Task: estimate the r²SCAN result for an O atom (bonded to 2 In and 1 Ga; 3.70 Å from the defect) at interstitial H (charge +1; as a hydroxyl; nearest metals Ga at 2.4 Å, Zn at 2.4 Å, In at 3.1 Å, Ga at 3.3 Å and Ga at 3.3 Å) in a-InGaZnO4 (low density, 5.24 g/cc) (remark: not checked against measurements; a learned potential made the glass; without the cell's charged background, about 0.2 eV higher per unit of positive charge; with the core hole its sign may differ).
Answer: initial-state chemical shift of the O 1s binding energy from its mean in the defect-free film -0.19 eV and initial-state ΔBE(O 1s) vs. the same atom without the defect 0.30 eV

Task: estimate the r²SCAN+rVV10//rev-vdW-DF2 result for the elementary step NH3(ads) + I(ads) → NH2(ads) + HI(ads) on the Si-terminated (111) surface of CoSi2 (remark: the same calculation in rev-vdW-DF2 missed its lab check).
Answer: Ea relative to separately adsorbed reactants 1.71 eV

Task: estimate the r²SCAN result for the CTB on (111) in cubic Si (space group No. 227) (remark: not checked against measurements).
Answer: planar fault energy 18.8 mJ/m² and unrelaxed fault energy 21.0 mJ/m²

Task: estimate the PBE0-D3(BJ)//ωB97X-D3(BJ) result for gaseous CF3 (name: trifluoromethyl radical) (remark: this method's mean absolute error is over its lab check's limit).
Answer: adiabatic electron affinity EA_ad 1.50 eV

Task: estimate the LAK on r²SCAN geometries result for an O atom (bonded to 1 Ga and 3 Zn at 1.81 to 2.08 Å) in amorphous Ga-Zn mixed oxide with a molar Ga-to-Zn ratio of 1:1 (quenched structure 2, no defects) (remark: such values missed their lab check; a learned potential made the glass).
Answer: ¹⁷O quadrupolar coupling constant C_Q 2.90 MHz

Q: What does r²SCAN+rVV10 give for the reaction [C2H5O]* + Hf(MeCp)2Me(OMe) → Me* + [C2H5O]Hf(MeCp)2(OMe) (Hf(MeCp)2Me(OMe) = methoxo(methyl)bis(methylcyclopentadienyl)hafnium) at a full inhibitor layer of ethanol (bound by EtOH → C2H5O* + ½ H2; 4.7 per nm²) on Cu (111), bare (surface cell area 1.48 nm²) (remark: an unconfirmed saddle)?
A: The length of the reacting Hf–O bond in the transition-state structure is 2.59 Å, the length of the reacting Hf–C bond in the transition-state structure is 2.38 Å, the length of the reacting C–Cu bond in the transition-state structure is 3.10 Å and the length of the reacting O–Cu bond in the transition-state structure is 2.09 Å.

Q: What does rev-vdW-DF2//r²SCAN+rVV10 give for SiCl4 adsorbed on dried amorphous SiO2, with strained, exposed Si and 1.4 free OH per nm² (coverage 0.69 per nm², reacted: split into SiCl3 (on O) and Cl (on Si), 1 Si-Cl bond opened) (remark: the same calculation in r2SCAN+rVV10 missed its lab check; one small patch, and a learned potential made the glass; the surface is metastable, as it has a lower form; other products may be lower)?
A: The reactive adsorption energy relative to the gas-phase molecule (negative = exothermic) is -2.95 eV.

Q: What does rev-vdW-DF2//r²SCAN+rVV10 give for the reaction OH(surface) + HF(g) → F(surface) + H2O(g) on F-substituted hydroxylated α-Al2O3(0001), initially 15.3 bridging OH per nm², with 5.1 per nm² of them replaced by F (1.37 nm² supercell) (remark: not checked against measurements)?
A: The ΔEr averaged over coverage from 0 to this value is -0.66 eV and the average reaction energy from 0.7 per nm² to this coverage is -0.65 eV.

Q: What does HSE06 ΔSCF on r²SCAN+rVV10 geometries give for a surface O atom (bonded to 3 Hf, and to Hf of the adsorbate; 0.9 Å below the adsorbate-free surface's top heavy atom) beside the adsorbed product of the step O-H* + O-HfBr3* → (O)2HfBr2* + HBr (earlier: HfBr4 binds at O-H and loses Br as HBr) on hydroxylated monoclinic HfO2 (-111) facet with 2.3 terminal OH and 2.3 μ-OH groups per nm² (surface coverage 0.76 nm⁻²) (remark: its lab check passed, but had no case like this; the product may have lower forms)?
A: The O 1s binding energy (referenced to the vacuum level of the adsorbate-free surface, calibrated to one measured line) is 535.43 eV and the O 1s chemical shift referenced to the substrate's own O 1s line is 0.23 eV.

Task: estimate the PBEsol on HSE06 geometries result for the C_Si–C_Si complex in beta-Si3N4 (charge -1, spin 1/2, about C1 symmetry, nucleus: Si with 4 N at 1.73 to 1.78 Å, 2.99 Å from the atom with the most spin) (remark: this charge is never the stable one; the isotropic part lacks core polarization).
Answer: A_iso(²⁹Si) -46.8 MHz and ²⁹Si dipolar hyperfine coupling T (A∥ = a_iso + 2T) -2.72 MHz

Q: What does ωB97M-V/SMD//B3LYP-D4 give for the cleavage of the Si–C bond in Si(OH)3-CH2SiH3 (model cluster for SiC or SiCO) by aqueous F⁻ (no further explicit waters, etchant at 1 mol/L, associative path) (remark: this method missed its lab check; B3LYP-D4 and ωB97M-V disagree, so the saddle may be misplaced; with so few waters the separated reactants lie too high, so the etchant seems too reactive)?
A: The gas-phase electronic energy component of the Gibbs free energy of activation at 25 °C is -13.9 kJ mol⁻¹, the continuum solvation contribution to the Gibbs energy of activation at 25 °C is 96.5 kJ mol⁻¹, the ΔZPE‡ at 25 °C is -1.2 kJ mol⁻¹, the ΔH_therm contribution to ΔG‡(25 °C) is -2.2 kJ mol⁻¹ and the entropy correction (-TΔS) to the Gibbs activation energy at 25 °C is 6.3 kJ mol⁻¹.

Q: What does optB88-vdW//rev-vdW-DF2 give for CNH* dissociation into NH* and C* on the Al/Ni-terminated NiAl(110) surface (remark: the same calculation in rev-vdW-DF2 missed its lab check)?
A: The transition-state energy relative to the adsorbed reactant is 1.00 eV.

Q: What does ωB97M-V//ωB97X-D3(BJ) give for dissociative electron capture by gaseous InFI2 to give InI2 + F⁻ (remark: not checked against measurements)?
A: The Eth (thermochemical, 0 K) is 1.13 eV.

Q: What does B2GP-PLYP-D3(BJ)//ωB97X-D3(BJ) give for gaseous Sn(CH2SiMe3)Cl3 (name: trichloro(trimethylsilylmethyl)tin) (remark: not checked against measurements)?
A: The ionization energy without geometry relaxation is 10.33 eV, the EA_v is 0.36 eV, the adiabatic electron affinity EA_ad is 1.75 eV and the vertical detachment energy of the anion is 3.28 eV.

Q: What does ωB97M-V/SMD//B3LYP-D4 give for the first transition state in the aqueous cleavage of the Si-O bond of SiF3-OPO(OH)2 (a cluster model of phosphosilicate glass) by OH⁻ (3 further explicit waters, etchant at 1 mol/L, associative path; at this point: Si-O forms and H transfer)?
A: The Wiberg index of the scissile Si–O bond to the leaving group is 0.75, the IAO partial charge of the central Si is 2.08 e, the IAO charge on the leaving O is -0.99 e and the Wiberg bond order (WBO) of the forming silicon–oxygen bond is 0.21.

Q: What does scalar-relativistic r²SCAN give for an isolated pair of neutral O and Mn atoms (lowest electronic state found, head-on collision, by centre-of-mass energy) (remark: not checked against measurements)?
A: The turning-point distance for a collision energy of 1 eV is 1.240 Å, the turning-point distance for a collision energy of 3 eV is 1.198 Å, the turning-point distance for a collision energy of 10 eV is 1.094 Å, the turning-point distance for a collision energy of 30 eV is 0.927 Å, the turning-point distance for a collision energy of 100 eV is 0.721 Å and the turning-point distance for a collision energy of 300 eV is 0.550 Å.

Task: estimate the PBEsol + Landauer transport result for Mn_Mo at the (112)[1-10] STGB in C11b MoSi2 (4.89 at/nm² of solute) (remark: the same calculation in r2SCAN missed its lab check on pure metals' clean boundaries; the functionals differ widely on the added resistance; what a magnetic solute adds depends strongly on the functional; the functionals differ on the solute's moment; may not be converged; sensitive to the cell, as the crystal has few channels; its magnetic state is unsure).
Answer: solute contribution to the specific grain boundary resistance 13.2 fΩ m², specific resistance 26.9 fΩ m², mean electron reflection probability 79.6 % and G/A (Landauer) 0.02953 ×10¹⁵ S/m²

Q: What does r²SCAN give for Ru on Si's site in 3C-SiC (space group F-43m) (neutral)?
A: The onsite force constant Φii of the ruthenium atom along any direction is 20.1 eV/Å².

Q: What does HSE06 on r²SCAN+rVV10 geometries give for P42/nmc tetragonal Hf0.5Zr0.5O2, La on 6.25% of cation sites, compensating O vacancies on 1.56% of O sites (film constrained in plane to the (111) net of the polar phase, biaxially strained by +3%, own lowest-energy orientation, alloy modeled by one Hf15Zr15La2O63 SQS) (remark: not checked against measurements; the tetragonal cell is distorted, and is tetragonal only on average)?
A: The theoretical energy band gap (counting any defect levels) is 5.46 eV.

Q: What does B2GP-PLYP-D3(BJ)//ωB97X-D3(BJ) give for the gas-phase dissociative electron attachment e⁻ + Mo(iPrCp)H → Mo(iPrCp) + H⁻ (remark: not checked against measurements; a ground state's spin is unsure)?
A: The Eth (thermochemical, 0 K) is 2.74 eV.

Q: What does optB88-vdW//r²SCAN+rVV10 give for the reaction [C5H14NSi]* + AlMe3 → Me* + [C5H14NSi]AlMe2* (AlMe3 = trimethylaluminium) at a full inhibitor layer of (dimethylamino)trimethylsilane (bound by SiMe3(NMe2) → SiC5H14N* + ½ H2; 1.9 per nm²) on bare Ru(0001) (1.57 nm² cell) (remark: not checked against measurements; an unconfirmed saddle)?
A: The ETS relative to the separated reactants is 0.68 eV and the activation barrier from the adsorbed state is 1.48 eV.

Q: What does binary-encounter-Bethe (BEB) theory on Hartree-Fock orbitals with an ωB97M-V threshold give for gaseous RuMe (name: methylruthenium) (remark: not checked against measurements; Hartree-Fock's electronic state may differ from DFT's)?
A: The σ_ion (total, electron impact, 50 eV) is 9.30 Å², the σ_ion (total, electron impact, 70 eV) is 9.58 Å², the σ_ion (total, electron impact, 100 eV) is 9.23 Å², the σ_ion (total, electron impact, 200 eV) is 7.33 Å², the σ_ion (total, electron impact, 500 eV) is 4.33 Å² and the σ_ion (total, electron impact, 1000 eV) is 2.64 Å².

Q: What does PBE0-D3(BJ)//ωB97X-D3(BJ) give for the protonolysis reaction NbI5(g) + HCl(g) → NbClI4(g) + HI(g) (remark: the same calculation in ωB97M-V missed its lab check on activation energies)?
A: The Δ‡H at 298 K (singlet PES, referenced to separated reactants) is 9.8 kJ mol⁻¹.

Task: estimate the LAK on r²SCAN geometries result for an O atom (bonded to 4 In; 3.10 Å from the defect) at interstitial H (charge -1; as H on metal; nearest metals Zn at 1.6 Å, In at 2.1 Å, In at 2.9 Å, In at 3.0 Å and In at 3.1 Å) in amorphous 4:2:3 indium-gallium-zinc oxide (remark: such values missed their lab check; a learned potential made the glass; usually not the lowest form at this charge).
Answer: ¹⁷O quadrupolar coupling constant C_Q -3.06 MHz

Q: What does DD-PBE0 on HSE06 geometries give for Co_Ga in wurtzite GaN (space group No. 186) (charge 0, spin 2, about Cs symmetry, nucleus: Co with 4 N at 1.94 to 1.96 Å, part of the defect and with the most spin) (remark: not checked against measurements)?
A: The CQ(⁵⁹Co) is 203 MHz.

Task: estimate the transition-state theory on ωB97M-V//r²SCAN+rVV10 result for H2 adsorbed on amorphous TiO2 with an OH density of 4.1 per nm², holding the product of O-H* + MoO2Cl2 → O-MoO2Cl* + HCl (surface cell area 1.46 nm²) (remark: not checked against measurements; one patch of a glass that a learned potential made; the precursor's own reaction is doubtful).
Answer: decadic logarithm of the molecular desorption rate constant in s⁻¹ at 150 °C 12.4, decadic logarithm of the molecular desorption rate constant in s⁻¹ at 250 °C 12.3, decadic logarithm of the molecular desorption rate constant in s⁻¹ at 350 °C 12.2 and decadic logarithm of the molecular desorption rate constant in s⁻¹ at 450 °C 12.2

Task: estimate the LAK + defect scattering theory result for Ge_Ru in cubic RuAl (space group No. 221) (remark: not checked against measurements).
Answer: Δρ0/c in the dilute limit 6.79 μΩ cm per at.%

Q: What does HISS give for regular Hf-O bond near the a-HfO2/a-InGa3Zn2O8 interface (3.0 Å into the amorphous HfO2 from interface 1, total charge 0, reaction: Hf-O + H2 → Hf-H + H-O) (remark: one path at one site in one model; not checked against measurements)?
A: The energy of the transition state with respect to the neutral site plus free H2 is 1.72 eV.

Task: estimate the transition-state theory on r²SCAN+rVV10 result for H2 adsorbed on a full inhibitor layer of (dimethylamino)trimethylsilane (bound by SiMe3(NMe2) → SiC5H14N* + ½ H2; 1.8 per nm²) on bare Pt(111) (1.67 nm² cell, gas at 10 Pa) (remark: this method missed its lab check on layers' densities and losses).
Answer: common logarithm of the fraction of sites occupied by the intact molecule at equilibrium at 250 °C, disregarding reactions -8.8

Task: estimate the r²SCAN+rVV10//rev-vdW-DF2 result for the reaction CH3CH(CH3)NC* → CH3CH(CH2)NC* + H* on Ni(111) (remark: not checked against measurements).
Answer: reaction energy at infinite separation of the adsorbed species 0.34 eV

Q: What does HSE06 on r²SCAN geometries give for an O atom (bonded to 3 In and 1 Zn at 2.09 to 2.30 Å) in amorphous 5:1:3 indium-gallium-zinc oxide (quenched structure 2, no defects) (remark: such values missed their lab check; a learned potential made the glass)?
A: The ¹⁷O quadrupolar coupling constant C_Q is 3.91 MHz.

Task: estimate the PBE0-D3(BJ)//ωB97X-D3(BJ) result for the gas-phase dissociative ionization e⁻ + InMe(iBu) → InMe⁺ + iBu + 2 e⁻ (remark: not checked against measurements).
Answer: Eth (thermochemical, 0 K) 8.26 eV